Computed values

Crystal  Symmetry  System  Functional  Remark  Result  experiment
Mg2CdZn2O5  I-4m2  -  r2SCAN  -  density 4.899 g/cm^3; average nearest-neighbor distance ⟨dNN⟩ 1.995 Å; unit-cell parameter a 3.290 Å; c-axis lattice parameter 23.29 Å; average distance from the O site to its 4 nearest neighbors 2.018 Å  -
Mo2O2BrCl7  P1  -  r2SCAN+D3(BJ)  -  density 3.215 g/cm^3; average nearest-neighbor distance ⟨dNN⟩ 2.105 Å; unit-cell parameter a 6.256 Å; lattice parameter b 6.304 Å; c-axis lattice parameter 8.040 Å; average distance from Cl to the nearest atom 2.294 Å  -
Co2Sn3Pb  Fmm2  -  r2SCAN  -  density 10.10 g/cm^3; average nearest-neighbor distance ⟨dNN⟩ 2.723 Å; unit-cell parameter a 5.495 Å; lattice parameter b 9.088 Å; c-axis lattice parameter 8.973 Å; average nearest-neighbor distance around Sn (CN = 15) 3.175 Å  -
GaAlO3  R3c  -  r2SCAN  -  density 5.301 g/cm^3; average nearest-neighbor distance ⟨dNN⟩ 1.880 Å; unit-cell parameter a 4.879 Å; c-axis lattice parameter 13.19 Å; average distance from the Ga site to its 6 nearest neighbors 2.000 Å  -
HfTiSe2Te2  Pm  -  r2SCAN+D3(BJ)  -  density 6.734 g/cm^3; average nearest-neighbor distance ⟨dNN⟩ 2.653 Å; unit-cell parameter a 6.457 Å; lattice parameter b 3.757 Å; c-axis lattice parameter 6.500 Å; conventional-cell β 90.02 degrees  -
CdZnTe2  Pmn21  -  r2SCAN  -  density 5.658 g/cm^3; average nearest-neighbor distance ⟨dNN⟩ 2.695 Å; unit-cell parameter a 4.452 Å; lattice parameter b 7.800 Å; c-axis lattice parameter 7.320 Å; average distance from the Te site to its 4 nearest neighbors 2.746 Å  -
TiSHBr  R3m  -  HSE06+D3  -  density 4.278 g/cm^3; average nearest-neighbor distance ⟨dNN⟩ 2.215 Å; average nearest-neighbor distance around Ti (CN = 3) 1.911 Å  -
TiGeAs  I4mm  -  r2SCAN  -  density 6.756 g/cm^3; average nearest-neighbor distance ⟨dNN⟩ 2.684 Å; unit-cell parameter a 3.360 Å; c-axis lattice parameter 8.508 Å; average distance from the Ti site to its 10 nearest neighbors 2.766 Å  -
2H β-GaSe  -  -  r2SCAN+D3(BJ)  -  density 5.038 g/cm^3; average nearest-neighbor distance ⟨dNN⟩ 2.443 Å; unit-cell parameter a 3.757 Å; c-axis lattice parameter 16.04 Å; average distance from the Se site to its 3 nearest neighbors 2.456 Å  density 5.03 g/cm³ (hexagonal), a = 3.75 Å (β)
Pt5Cd  Cmmm  -  r2SCAN  -  density 19.08 g/cm^3; average nearest-neighbor distance ⟨dNN⟩ 2.781 Å; unit-cell parameter a 4.003 Å; lattice parameter b 12.02 Å; c-axis lattice parameter 3.937 Å; average distance from the Cd site to its 12 nearest neighbors 2.823 Å  -
Ba2Sb2Se5  P21/c  -  r2SCAN  -  density 5.120 g/cm^3; average nearest-neighbor distance ⟨dNN⟩ 2.749 Å; unit-cell parameter a 9.005 Å; lattice parameter b 9.447 Å; c-axis lattice parameter 7.080 Å; conventional-cell β 100.5 degrees  -
ZrAg5  P-62m  -  r2SCAN  -  density 9.707 g/cm^3; average nearest-neighbor distance ⟨dNN⟩ 2.900 Å; unit-cell parameter a 5.029 Å; c-axis lattice parameter 4.925 Å; average distance from the Zr site to its 12 nearest neighbors 2.944 Å  -
Ba2Sr2Ti2Se7S  P1  -  HSE06  -  density 4.434 g/cm^3; average nearest-neighbor distance ⟨dNN⟩ 2.583 Å; unit-cell parameter a 7.028 Å; lattice parameter b 7.107 Å; c-axis lattice parameter 8.918 Å; average distance from S to the nearest atom 2.231 Å  -
Ti2TaSi3  P2/m  -  PBEsol  -  density 6.904 g/cm^3; average nearest-neighbor distance ⟨dNN⟩ 2.679 Å; unit-cell parameter a 4.683 Å; lattice parameter b 2.775 Å; c-axis lattice parameter 6.685 Å; conventional-cell β 92.20 degrees  -
Hf4SiC2S  P-6m2  -  r2SCAN  -  density 10.91 g/cm^3; average nearest-neighbor distance ⟨dNN⟩ 2.392 Å; unit-cell parameter a 3.326 Å; c-axis lattice parameter 12.68 Å; average distance from the Hf site to its 3 nearest neighbors 2.283 Å  -
Mg3HgO4  C2/m  -  r2SCAN  -  density 6.563 g/cm^3; average nearest-neighbor distance ⟨dNN⟩ 2.106 Å; unit-cell parameter a 10.37 Å; lattice parameter b 3.089 Å; c-axis lattice parameter 5.433 Å; conventional-cell β 101.1 degrees  -
Mo4S5Se3  Pm  -  rVV10  -  density 5.431 g/cm^3; average nearest-neighbor distance ⟨dNN⟩ 2.472 Å; unit-cell parameter a 5.953 Å; lattice parameter b 3.267 Å; c-axis lattice parameter 12.28 Å; conventional-cell β 90.39 degrees  -
LiNaSO4  I-4  -  r2SCAN  -  density 2.222 g/cm^3; average nearest-neighbor distance ⟨dNN⟩ 1.669 Å; unit-cell parameter a 5.073 Å; c-axis lattice parameter 7.317 Å; average distance from the Na site to its 4 nearest neighbors 2.322 Å  LiNaSO4 (hexagonal, P31c): density 2.54 g/cm³
LiSrAs  P-6m2  -  PBEsol  -  density 3.987 g/cm^3; average nearest-neighbor distance ⟨dNN⟩ 2.781 Å; unit-cell parameter a 4.363 Å; c-axis lattice parameter 4.281 Å; average distance from the Sr site to its 12 nearest neighbors 3.306 Å  -
L12 TiPd3  Pm-3m  +1% biaxial strain parallel to (001)  r2SCAN  -  density 10.24 g/cm^3; average nearest-neighbor distance ⟨dNN⟩ 2.751 Å; shortest Ti–X distance (X in the first shell) 2.751 Å; d_max from Ti to its first coordination shell 2.780 Å; strain perpendicular to the (001) plane -1.097 %  -
RbNa2CuSe2  I4mm  -  PBEsol  -  density 3.247 g/cm^3; average nearest-neighbor distance ⟨dNN⟩ 2.648 Å; unit-cell parameter a 4.975 Å; c-axis lattice parameter 14.59 Å; average distance from the Na site to its 4 nearest neighbors 2.872 Å  -
FeNiO3  R-3  -  r2SCAN  -  density 5.715 g/cm^3; average nearest-neighbor distance ⟨dNN⟩ 1.892 Å; unit-cell parameter a 4.930 Å; c-axis lattice parameter 13.46 Å; average distance from the Fe site to its 6 nearest neighbors 1.951 Å  -
Sc3C2  R-3m  -  r2SCAN  -  density 3.134 g/cm^3; average nearest-neighbor distance ⟨dNN⟩ 2.241 Å; unit-cell parameter a 3.362 Å; c-axis lattice parameter 25.80 Å; shortest Sc nearest-neighbor distance 2.195 Å  -
Cd2GeS4  I-4  -  HSE06  -  density 4.155 g/cm^3; average nearest-neighbor distance ⟨dNN⟩ 2.321 Å; unit-cell parameter a 5.503 Å; c-axis lattice parameter 11.24 Å; average distance from the S site to its 3 nearest neighbors 2.446 Å  -
CsK3H4O4  P1  -  r2SCAN  -  density 2.910 g/cm^3; average nearest-neighbor distance ⟨dNN⟩ 1.537 Å; unit-cell parameter a 5.777 Å; lattice parameter b 5.815 Å; c-axis lattice parameter 5.912 Å; average nearest-neighbor distance around K (CN = 9) 2.836 Å  -
Nb6RuAlC4  P-6m2  -  r2SCAN  -  density 7.658 g/cm^3; average nearest-neighbor distance ⟨dNN⟩ 2.293 Å; unit-cell parameter a 3.120 Å; c-axis lattice parameter 18.87 Å; mean distance between the Nb site and its first-shell neighbors 2.208 Å  -
FeAu7  Fm-3m  -  r2SCAN  not the ground state  density 17.41 g/cm^3; average nearest-neighbor distance ⟨dNN⟩ 2.892 Å; unit-cell parameter a 8.180 Å; average distance from the Au site to its 12 nearest neighbors 2.892 Å  -
Ti3RuZn4  P4/mmm  -  r2SCAN  -  density 7.034 g/cm^3; average nearest-neighbor distance ⟨dNN⟩ 2.635 Å; unit-cell parameter a 2.945 Å; c-axis lattice parameter 13.78 Å; average distance from the Zn site to its 14 nearest neighbors 2.889 Å  -
HfTaZn  Ima2  -  r2SCAN  -  density 13.24 g/cm^3; average nearest-neighbor distance ⟨dNN⟩ 2.662 Å; unit-cell parameter a 4.945 Å; lattice parameter b 6.546 Å; c-axis lattice parameter 6.582 Å; average distance from the Zn site to its 10 nearest neighbors 2.720 Å  -
GeCl2  P212121  -  rVV10  -  density 2.943 g/cm^3; average nearest-neighbor distance ⟨dNN⟩ 2.471 Å; unit-cell parameter a 5.953 Å; lattice parameter b 6.624 Å; c-axis lattice parameter 8.215 Å; mean distance between the Cl site and its first-shell neighbors 2.477 Å  -
MnVSe4  P2/m  -  r2SCAN+rVV10  -  density 5.616 g/cm^3; average nearest-neighbor distance ⟨dNN⟩ 2.483 Å; average nearest-neighbor distance around Mn (CN = 6) 2.480 Å; average nearest-neighbor distance around V (CN = 6) 2.502 Å  -
EuPdGe3  I4mm  -  PBEsol  -  density 8.090 g/cm^3; average nearest-neighbor distance ⟨dNN⟩ 2.610 Å; unit-cell parameter a 4.428 Å; c-axis lattice parameter 9.972 Å; average distance from the Pd site to its 5 nearest neighbors 2.461 Å  a = 4.446, c = 10.153 Å (BaNiSi3 type)